Calculations on Ge(Zr) in monoclinic O2Zr (charge -1, spin 1/2, about C1 symmetry, nucleus: Zr with 7 O at 2.04 to 2.28 Å, 3.65 Å from the atom with the most spin) with DD-PBE0 on HSE06 geometries (remark: this charge is never the stable one) yield a quadrupole interaction constant eQV_zz/h for zirconium-91 of -21.8 MHz and a spin density integrated over the atom's Voronoi cell of 0.011 electrons.
With PBEsol on HSE06 geometries, we obtain for V(O) in HfO4Zr [Pc] (polar orthorhombic phase, Hf and Zr in alternate (001) planes, charge +1, spin 1/2, on the O site with 1 Hf and 2 Zr at a mean 2.11 Å, about C1 symmetry, nucleus: Zr with 6 O at 2.10 to 2.22 Å, with the most spin) a quadrupole interaction constant eQV_zz/h for zirconium-91 of -55.6 MHz and a spin density integrated over the atom's Voronoi cell of 0.259 electrons.
Calculations on Zr(i) in Si (charge +1, spin 3/2, about Td symmetry, nucleus: Zr with 10 Si at 2.52 to 2.81 Å, part of the defect and with the most spin) with r²SCAN on HSE06 geometries (remark: not checked against measurements) yield a quadrupole interaction constant eQV_zz/h for zirconium-91 of 0.00 MHz.
With DD-PBE0 on HSE06 geometries, we obtain for the (V(Si) + Zr(Si)) complex in quartz (O2Si) [P3221] (charge -1, spin 1/2, about C1 symmetry, nucleus: Zr with 6 O at 1.96 to 2.42 Å, part of the defect, 2.42 Å from the atom with the most spin) a quadrupole interaction constant eQV_zz/h for zirconium-91 of -62.2 MHz and a spin density integrated over the atom's Voronoi cell of -0.004 electrons.